{"formula": "wurtzite GaN", "sg": "P63mc", "case": "interstitial Ta, net spin 1 μB at charge +4 and 0 μB at charge +3, in a metastable form at charge +4", "xc": "r2SCAN + one-dimensional multiphonon theory with HSE06 coupling", "remark": "the same atoms are lower as another defect; an unsure charge correction; from an extrapolated curve; other routes probably dominate; such values missed their lab check badly, and real capture can be far faster", "direct NMP electron capture cross section, 300 K, charge state +4 [cm²]": 4.9e-20}
{"formula": "sapphire (Al2O3)", "case": "Pt incorporated on the Al sublattice (Pt_Al), net spin 1 μB at charge -2 and 0 μB at charge -3", "xc": "HISS + one-dimensional multiphonon theory with HSE06 coupling", "remark": "one charge is never the lowest (negative U); depends on where the coupling is taken; such values missed their lab check badly, and real capture can be far faster", "direct NMP electron capture cross section, 300 K, charge state -2 [cm²]": 9.6e-22}